## Ta<sub>2</sub>Cr<sub>3</sub> [I4/mmm, #139]
GGA-PBEsol results
formation energy: 0.00 eV per atom

## CrCo<sub>6</sub>Sn [P4/mmm, #123]
PET-OMat-S (machine-learned potential) results
formation energy: 0.05 eV per atom